Calculations on Nb-site Fe in NbWS<sub>3</sub>Te (P3m1) (substituted fraction x = 1/4) with PBE+D3(BJ) (remark: doubtful) yield a substitution energy of 0.83 eV. Calculations on C substituting for P in TiPBr (P3m1) (1 in 9) with rVV10 yield a substitution energy of 2.28 eV.